First-principles data

Calculations on Sr3Mg3SeTeS4 [C2, No. 5] with PET-MAD-S 1.6 (machine-learned potential) (remark: without LO-TO splitting) yield an ω_max(Γ) of 331 1/cm.

Calculations on CuAuInSn2 [P3m1, No. 156] with hybrid DFT (HSE06) (remark: without LO-TO splitting) yield an ω_max(Γ) of 185 1/cm.

Calculations on Cs3RhH6 [Fm-3m, No. 225] with PET-MAD-S 1.6 (machine-learned potential) (remark: without LO-TO splitting) yield an ω_max(Γ) of 1871 1/cm.

Calculations on Tl2LiCrH6 [P-3m1, No. 164] with DFT (PBEsol) (remark: without LO-TO splitting) yield an ω_max(Γ) of 1500 1/cm.

With PET-OMat-S (machine-learned potential), we obtain for Co2Ag2Sn3 [Amm2, No. 38] (remark: without LO-TO splitting) an ω_max(Γ) of 204 1/cm.

With MACE-MPA-0 (machine-learned potential), we obtain for Ti2Ni3Si4 [P-3m1, No. 164] (remark: without LO-TO splitting) an ω_max(Γ) of 323 1/cm.

Calculations on MgVPO6 [Cm, No. 8] with PET-OMat-S (machine-learned potential) (remark: without LO-TO splitting) yield an ω_max(Γ) of 1180 1/cm.

With PET-OMAD-S (machine-learned potential), we obtain for Mg8Ag6AlSn [I4/mmm] (remark: doubtful: it relaxed to a cell whose proportions differ from the given one's by over 8%; without LO-TO splitting) an ω_max(Γ) of 265 1/cm.

Calculations on CdHgSTe [P3m1, No. 156] ((11-20) biaxial strain, ε = +0.5%) with PET-MAD-S 1.6 (machine-learned potential) (remark: without LO-TO splitting) yield an ω_max(Γ) of 234 1/cm.

Calculations on ZnCd3SeTe3 [R3m, No. 160] with PET-OMAD-S (machine-learned potential) (remark: without LO-TO splitting) yield an ω_max(Γ) of 187 1/cm.

Calculations on Cs3Cl2Br [P-6m2] with DFT-LDA (remark: without LO-TO splitting) yield an ω_max(Γ) of 161 1/cm.

Calculations on Ti4Co8Sn3Si [R-3m, No. 166] with SevenNet-l3i5 (machine-learned potential) (remark: without LO-TO splitting) yield an ω_max(Γ) of 350 1/cm.